{"formula": "Si(100)-(2×1) surface with every surface dimer terminated by one H per atom", "case": "etch step H(g) → H (on the site's own Si), with the surface's Ge-Si parted (the first reaction of H• near the Si-Ge dimer bond of (*Ge)2(*GeH)SiH; Ge in place of three of the site's Si neighbours), lateral cell area of 1.18 nm²", "xc": "r2SCAN+rVV10", "remark": "this method missed its lab check on barriers; another bond may react more easily; no saddle was found; semilocal DFT tends to lower or remove radicals' barriers", "reaction barrier with respect to the path's starting point [eV]": 0.00}
{"formula": "Mo(110)-(2×1)-O surface (0.5 ML, threefold hollow sites)", "case": "reaction TiCl4 → TiCl3* + Cl* (dissociative adsorption), 1.12 nm² slab cell", "xc": "rev-vdW-DF2//r2SCAN+rVV10", "remark": "r2SCAN+rVV10 missed its lab check on barriers; a higher saddle may lie on the way; the saddle covers only a later part of the step", "barrier height with respect to the start of the path [eV]": 0.00, "ETS relative to separated reactants [eV]": -1.74, "reverse activation barrier Ea(rev) [eV]": 0.40}
{"formula": "clean (111) facet of Cu", "case": "reaction CoCp2 → Co(C5H5)* + C5H5* (CoCp2 = bis(cyclopentadienyl)cobalt), lateral cell area: 0.88 nm²", "xc": "RPBE//r2SCAN+rVV10", "remark": "r2SCAN+rVV10 missed its lab check on barriers; a higher saddle may lie on the way; an unconfirmed saddle", "activation barrier from the adsorbed state [eV]": 2.19, "ETS relative to the separated reactants [eV]": 2.22}
{"formula": "TiN(100) (clean surface)", "case": "reaction pyrrole → C4H4N* + H* (by C-H scission, with the H going to the surface's N), lateral cell area: 1.16 nm²", "xc": "RPBE//r2SCAN+rVV10", "remark": "r2SCAN+rVV10 missed its lab check on barriers; its electronic state is in doubt", "activation barrier from the adsorbed state [eV]": 1.09, "ETS relative to the separated reactants [eV]": 1.34}
{"formula": "Si0.5Ge0.5(100)(2×1) with one H per dimer atom", "case": "etch step (*Si)2(*SiH)GeH + H2O(g) → (*Si)2GeH(OH) + *SiH2 (H2O breaking the Ge-Si dimer bond), 1.22 nm² cell, Ge site starting with one 1.54 Å bond to H and 2.40, 2.41 and 2.44 Å bonds to Si", "xc": "ωB97M-V//r2SCAN+rVV10", "remark": "r2SCAN+rVV10 missed its lab check on barriers; one random arrangement of the alloy", "activation energy from the adsorbed state [eV]": 1.76, "transition state energy with respect to the separated reactants [eV]": 1.49, "barrier height for the reverse reaction [eV]": 1.54, "overall barrier height, max(Ej − Ei) for state j after state i [eV]": 1.76}
{"formula": "β-Si3N4 (0001) surface with NH2 and NH densities of 6.0 and 6.0 nm⁻², respectively", "case": "reaction N-Hf(NH2)(NMe2)2* + NH3 → N-Hf(NH2)2(NMe2)* + HNMe2 (co-reactant's ligand exchange; following N-H* + Hf(NMe2)4 → N-Hf(NMe2)3* + HNMe2 and then N-Hf(NMe2)3* + NH3 → N-Hf(NH2)(NMe2)2* + HNMe2; the grafted Hf is bonded to one NH and one NH2 of the surface), 1.50 nm² slab cell", "xc": "HSE06-D3(BJ)//r2SCAN+rVV10", "remark": "r2SCAN+rVV10 missed its lab check on barriers", "activation energy from the adsorbed state [eV]": 0.81, "ETS relative to separated reactants [eV]": 0.21, "reverse activation energy from the adsorbed products [eV]": 0.39, "overall barrier height, largest energy difference between any state and a later, higher one, counting desorption [eV]": 0.84}
{"formula": "amorphous SiO2 with a surface OH concentration of 4.1 × 10¹⁴ cm⁻²", "case": "etch step (*O)Si(OH)3 + H2O(g) → *OH + Si(OH)4(g) (H2O breaking the last Si-O back bond, with a neighbouring group of the surface as the proton's relay; once the site has reacted with 2 H2O), reacting Si initially has O nearest neighbors at 1.61, 1.61, 1.63 and 1.65 Å and loses its bond to the one at 1.63 Å, 1.45 nm² cell", "xc": "r2SCAN+rVV10", "remark": "this method missed its lab check on barriers; one patch of a glass that a learned potential made; one site of one small amorphous model; the surface is metastable, as it has a lower form", "activation energy from the adsorbed state [eV]": 1.39, "TS energy relative to isolated reactants [eV]": 0.60, "reverse activation energy relative to the adsorbed products [eV]": 0.92, "overall activation barrier including desorption (largest uphill energy difference from any state to a later one) [eV]": 1.59}
{"formula": "amorphous TiO2 with 4.1×10¹⁴ OH/cm²", "case": "reaction C4H9S* + H* → BuSH at a full inhibitor layer of butanethiol (bound by BuSH + OH* → C4H9S* + H2O; 2.7 per nm²), lateral cell area: 1.46 nm²", "xc": "HSE06-D3(BJ)//r2SCAN+rVV10", "remark": "r2SCAN+rVV10 missed its lab check on layers' densities and losses; a higher saddle may lie on the way; one patch of a glass that a learned potential made; the reference surface relaxed to a lower form", "activation energy Ea [eV]": 0.93}
{"formula": "a-InGaZnO4 surface, OH coverage 6.9 nm⁻²", "case": "reaction O-H* + O-Zr(NMe2)3* → (O)2Zr(NMe2)2* + HNMe2 (later ligand exchange; following O-H* + Zr(NMe2)4 → O-Zr(NMe2)3* + HNMe2; the grafted Zr is bonded to one O and one OH of the surface), 1.16 nm² slab cell", "xc": "RPBE//r2SCAN+rVV10", "remark": "r2SCAN+rVV10 missed its lab check on barriers; a lower path may exist; may be largely strain; one patch of a glass that a learned potential made; the saddle may be that of another motion", "reaction barrier starting from an intermediate, E_act [eV]": 0.09}
{"formula": "bare W(110)", "case": "reaction MoCl5 → MoCl4* + Cl* at a full inhibitor layer of trimethoxy(propyl)silane (bound by Si(nPr)(OMe)3 → SiC5H13O2* + CH2O* + ½ H2; 2.0 per nm²), less one molecule per cell,, 1.48 nm² cell", "xc": "optB88-vdW//r2SCAN+rVV10", "remark": "not checked against measurements; from a constrained structure, not a true saddle; its electronic state is in doubt; other bonds change too; the reference layer relaxed to a lower form", "activation barrier from the adsorbed state [eV]": 0.57}
{"formula": "hydroxylated monoclinic ZrO2 (-111) surface with a bridging OH density of 4.5 nm⁻²", "case": "reaction Mo(CO)6 → MoC6O6* (in which its C bonds to the surface's O), lateral cell area: 1.33 nm²", "xc": "optB88-vdW//r2SCAN+rVV10", "remark": "r2SCAN+rVV10 missed its lab check on barriers", "activation barrier from the adsorbed state [eV]": 0.87, "ETS relative to the separated reactants [eV]": 0.15}
{"formula": "(100) surface of β-ZrF4", "case": "ligand transfer F* + HCl → Cl* + HF, which hands Cl to a top Zr atom (originally bonded to 6 F), lateral cell area of 1.54 nm²", "xc": "r2SCAN+rVV10", "remark": "this method missed its lab check on barriers; a barrierless path may exist", "activation energy from the adsorbed state [eV]": 0.57, "transition state energy with respect to the separated reactants [eV]": -0.09, "reverse activation energy from the adsorbed products [eV]": 0.20, "maximum energy climb along the path through desorption, from any state to a later one [eV]": 0.92}
{"formula": "amorphous HfO2 with 6.7×10¹⁴ OH/cm²", "case": "reaction OH* + PhPO3H2 → C6H6O3P* + H2O (with further changes of bonds; PhPO3H2 = phenylphosphonic acid), lateral cell area: 1.19 nm²", "xc": "ωB97M-V//r2SCAN+rVV10", "remark": "r2SCAN+rVV10 missed its lab check on barriers; one patch of a glass that a learned potential made", "activation barrier from the adsorbed state [eV]": 0.13, "ETS relative to the separated reactants [eV]": -1.93}
{"formula": "AlN(0001) with θ(NH2) = 0.75 and θ(NH3) = 0.25 per top-layer Al atom", "case": "reaction N-H* + SiMe2(NMe2)2 → N-SiMe2(NMe2)* + HNMe2 (SiMe2(NMe2)2 = bis(dimethylamino)dimethylsilane), lateral cell area: 1.00 nm²", "xc": "r2SCAN+rVV10", "remark": "this method missed its lab check on barriers; the polar slab has an unscreened field", "activation barrier from the adsorbed state [eV]": 2.49, "ETS relative to the separated reactants [eV]": 1.88}
{"formula": "H-terminated Si0.75Ge0.25(001)-(2×1), pseudomorphically strained to Si (−1.0%)", "case": "reaction H* + H* → H2(g) (recombinative desorption) at the two atoms of one dimer (Ge-H and Ge-H), 2.36 nm² slab cell", "xc": "ωB97M-V//r2SCAN+rVV10 with a CCSD(T) cluster correction", "remark": "r2SCAN+rVV10 missed its lab check on barriers; one random arrangement of the alloy", "barrier height [eV]": 2.52, "reverse activation energy from the adsorbed products [eV]": 1.01}
{"formula": "amorphous Al2O3 with 7.2×10¹⁴ OH/cm²", "case": "reaction [C5H7O2]* + Mo(PhEt)2 → [C5H7O2]Mo(PhEt)* + PhEt (Mo(PhEt)2 = bis(ethylbenzene)molybdenum) at a full inhibitor layer of acetylacetone (enol) (bound by Hacac + OH* → C5H7O2* + H2O; 3.6 per nm²), lateral cell area: 1.11 nm²", "xc": "r2SCAN+rVV10", "remark": "not checked against measurements; crowded by its periodic images; from a constrained structure, not a true saddle; one patch of a glass that a learned potential made; the slab has a lower form; the top may be a constrained point on the way into the layer; the true top may be higher", "activation barrier from the adsorbed state [eV]": 2.50}